At the PET-OMAD-S+D3(BJ) (machine-learned potential) level, orthorhombic Au2RbAsS4 [I222] (remark: doubtful: it relaxed to a cell whose proportions differ from the given one's by over 8%) shows a cell volume per atom of 23.8 A^3/atom.